* single H substituting for one O in amorphous In–Ti oxide of composition In:Ti = 5:1: DD-PBE0 (remark: a learned potential made the glass; not checked against measurements; leaves out levels buried in the valence band; some of its traps are shallow in r2SCAN, and may ionise in a larger cell) standard deviation over sites of the filled Kohn-Sham defect level (charge -1) 0.23 eV
* one H bound in an O vacancy of amorphous InGaSnZnO (atomic ratio In:Ga:Sn:Zn = 2:1:1:2): HSE06 (relaxed in HSE06) (remark: a learned potential made the glass; not checked against measurements; leaves out levels buried in the valence band; some of its traps are shallow in r2SCAN, and may ionise in a larger cell) standard deviation over sites of the filled Kohn-Sham defect level (charge -1) 0.33 eV